clean W(110) surface, reaction Hf(NMe2)4 → C8H23HfN4* + H* (by C-H scission; Hf(NMe2)4 = tetrakis(dimethylamido)hafnium) at a full inhibitor layer of butyl(dimethylamino)dimethylsilane (bound by SiMe2(nBu)(NMe2) → SiC8H20N* + ½ H2; 2.0 per nm²), less one molecule per cell,, 1.48 nm² cell
functional: rev-vdW-DF2//r2SCAN+rVV10
remark: not checked against measurements
E_TS − E(separated reactants): 0.10 eV
ΔE‡ (from the adsorbed state): 0.83 eV
change in transition-state energy due to the inhibitor (inhibited − uninhibited, most favorable site on each): 3.14 eV

H-precovered 4H-SiC(0001) surface with bilayer steps, bare only where the reaction needs open sites, reaction SiH4(g) → SiH3* + H* (dissociative adsorption) at two neighbouring atoms of a step's edge (bare C and bare C), 2.62 nm² cell
functional: transition-state theory on r2SCAN+rVV10
remark: this method missed its lab check on barriers; a spin crossing wasn't calculated; its electronic state is in doubt
log10(rate/s⁻¹) per free site from the gas at 1 Torr, 1100 °C: 4.2
log10(rate/s⁻¹) per free site from the gas at 1 Torr, 1350 °C: 4.4
log10(rate/s⁻¹) per free site from the gas at 1 Torr, 1600 °C: 4.5

CaNi2Zn3 in P6/mmm, #191, r2SCAN structure
functional: PBEsol + Boltzmann transport with a constant mean free path
remark: the same calculation in r2SCAN missed its lab check; may not be converged; so anisotropic that a polycrystal's value can lie far from the mean
single-band carrier concentration at 295 K from the absolute value of the mean R_H: 8.42 ×10²² cm⁻³
Hall mobility per nm of mean free path at 295 K: 0.625 cm² V⁻¹ s⁻¹

reaction of [Sn(H2O)5]²⁺ with CH2N5⁻ in water to give [Sn(CH3N5)(OH)(H2O)2]⁺ and 2 H2O, ligand, in any protonation state: 5-aminotetrazolate
functional: ωB97M-V/SMD//B3LYP-D4 with 12 explicit outer waters plus a DLPNO-CCSD(T) correction found without them
remark: the same calculation in ωB97M-V/SMD missed its lab check; the method's mean absolute error on like measurements is 2.3 log units
log₁₀ K_bind (25 °C): 1.7

amorphous In-Ga-Zn oxide (In:Ga:Zn = 1:1:4), O atom (neighbours Zn at 1.89 Å (which has 4 O), Zn at 1.92 Å (4 O), Zn at 1.94 Å (4 O); 2.44 Å from the defect) at interstitial H (charge -1; as H on metal; nearest metals Zn at 1.7 Å, Zn at 1.8 Å, Zn at 2.4 Å, Zn at 2.6 Å and Zn at 2.6 Å)
functional: LAK ΔSCF on r2SCAN geometries
remark: not checked against measurements; a learned potential made the glass; usually not the lowest form at this charge; without the cell's charged background, about 0.2 eV higher per unit of positive charge
O 1s binding energy relative to the average for oxygen in the defect-free film: -0.73 eV

Ir (single atom) / free-standing pristine 1L 1T-SnS2
functional: RPBE on r2SCAN+rVV10 geometries
remark: the same calculation in r2SCAN+rVV10 missed its lab check
adsorption energy at the most stable site, relative to the isolated atom (positive = bound): 4.99 eV
saddle-point energy for permeation relative to the free atom: -3.13 eV

amorphous HfO2 with 6.7 OH per nm², surface Hf atom (bonded to 7 O; 2.5 Å below the adsorbate-free surface's top heavy atom) beside intact adsorbed ZrCp(NMe2)3, coverage 0.84 per nm²
functional: HSE06 ΔSCF on r2SCAN+rVV10 geometries
remark: its lab check passed, but had no case like this; one small patch, and a learned potential made the glass; a bond of the surface opens; less sure for a transition metal in a compound
Hf 4f7/2 binding energy shift relative to the substrate peak: 0.67 eV

gas-phase reaction WO2Cl2 → WOCl2 + O
functional: r2SCAN-D4//PBE0-D3(BJ)
remark: not checked against measurements; a ground state's spin is unsure
reaction enthalpy at 298 K: 701.5 kJ mol⁻¹

Ti in place of one Mo atom 2.4 Å below the Si-terminated Mo3Si(110) surface
functional: RPBE on rescaled rev-vdW-DF2 geometries
remark: the same calculation in rev-vdW-DF2 missed its lab check on pure metals
substitution energy of Ti for Mo relative to bulk Ti and bulk Mo: -0.58 eV
energy change on moving the impurity to this site from an equivalent site 4.1 Å below the surface: 0.17 eV

Rh (metallic rhodium) in Fm-3m, #225, migration of the sulfur interstitial, at the highest saddle for diffusion in three dimensions, S next to 4 Rh
functional: r2SCAN
ħω of S (softer of two modes perpendicular to the path, fixed host): 68 meV
higher S vibrational frequency ħω normal to the jump path in a rigid host lattice: 68 meV

RuCp2 adsorbed on Si(111), with one Cl on each top Si atom, coverage 0.87 per nm², intact
functional: r2SCAN+rVV10
remark: the gap nearly closes, so it's sensitive to the cell and method
minimum non-bonding separation of adsorbate Ru from surface Cl: 3.90 Å

gas-phase dissociation SiMe(vinyl) → SiMe + C2H3
functional: PBE0-D3(BJ)//ωB97X-D3(BJ)
remark: not checked against measurements
bond strength (BDE, 0 K): 3.53 eV

GaN:B (4.17 cat%), layered hexagonal structure with the layers fixed flat, stress-free, one quasi-random Ga46B2N48 cell
functional: LDA
remark: not checked against measurements
E − E_wz: 474.3 meV per formula unit

wz-ZnO with Sc and compensating vacancies on 4.17% and 2.08% of the cation lattice sites, respectively, stress-free, one quasi-random Zn45Sc2O48 cell
functional: r2SCAN+rVV10
average effective coordination number of Zn: 4.0
mean Zn bond length: 1.967 Å
average effective coordination number of Sc: 3.9
mean Sc bond length: 1.996 Å
average effective coordination number of O: 3.9
mean O bond length: 1.968 Å

a single Rh adatom on two layers of pseudomorphic Rh on Ir(111)
functional: r2SCAN+rVV10
remark: this method missed its lab check on metal adatoms; the program warned about an electronic state; functionals disagree on its spin; the slab's magnetism may be an artefact; the added element's arrangement is assumed
E_ads (vs. isolated atom, negative = bound): -4.387 eV

Se vacancy near the interface of amorphous HfO2 on monolayer WSe2, 1.6 Å into the monolayer WSe2 from interface 2, at a site bonded to 3 W
functional: r2SCAN+rVV10
remark: one site in one model; the same calculation in HSE06 missed its lab check
effective correlation energy U_eff at charge state -1: 0.48 eV